1. monoclinic BaSr2Pb3S6 in C2/m, monoclinic, on the lattice of BaCa2Pb3S6: MS0 computed band gap 2.17 eV
2. BAl4As4Sb in I-4m2: MS-PBEl computed band gap 0.57 eV
3. monoclinic NbNiPt in C2/c, monoclinic: HSE computed band gap 0.00 eV
4. tetragonal Ti4TaMo3Al2 in P4mm, tetragonal: SCAN computed band gap 0.00 eV
5. trigonal RaPbSeO6 in P312, trigonal: r²SCAN computed band gap 1.94 eV
6. orthorhombic ZrNiGeSi in Pmn21, orthorhombic: HSE12s computed band gap 0.00 eV
7. monoclinic Ba2SrPd6Sn3 in C2/m, monoclinic: optB88-vdW computed band gap 0.00 eV
8. monoclinic OsRuFe2P8 in C2/m, monoclinic, +1% uniaxial strain along [001]: HSE computed band gap 1.29 eV
9. trigonal CaMgAu2In2 in P-3m1, trigonal: HSE computed band gap 0.00 eV
10. tetragonal InZn in I41/amd, tetragonal, on the lattice of InSn: HSEsol computed band gap 0.00 eV
11. orthorhombic fluorine in Cmce, orthorhombic, at 3 GPa: r2SCAN+D3(BJ) computed band gap 3.72 eV
12. tetragonal CsRbLi2Se2 in P4mm, tetragonal: HSE computed band gap 3.22 eV
13. orthorhombic CaZr2TeO8 in Cmmm, orthorhombic: HISS computed band gap 5.17 eV
14. La3BiS3 in C2/m: GGA-PBEsol computed band gap 0.82 eV
15. hexagonal Hf2BSe in P63/mmc, hexagonal: r²SCAN computed band gap 0.00 eV
16. orthorhombic ZrGaAl in Pmma, orthorhombic: HSE computed band gap 0.00 eV
17. Zr3Ti3Ge2Si in P-62m: r2SCAN+D3(BJ)+SOC computed band gap 0.00 eV
18. Ta2NbAsB2 in Amm2: r²SCAN computed band gap 0.00 eV
19. orthorhombic Mg4Bi2AsPO12 in Amm2, orthorhombic: optB88-vdW computed band gap 3.68 eV
20. rhombohedral Ba2LaRuO6 in R-3, rhombohedral, -1% uniaxial strain along [0001]: B1WC (remark: not the ground state) computed band gap 1.88 eV
21. orthorhombic B3N2As in C222, orthorhombic, on the lattice of B3N2P: HSEsol computed band gap 1.45 eV
22. cubic TiPdNiGa in F-43m, cubic: r2SCAN+rVV10 computed band gap 0.00 eV
23. tetragonal MnCu in P4/mmm, tetragonal: PBEsol+DMFT computed band gap 0.00 eV
24. stannite Ag2CdSnS4: LDA (remark: doubtful: the gap is so narrow that the bands may be crossed or inverted) computed band gap 0.14 eV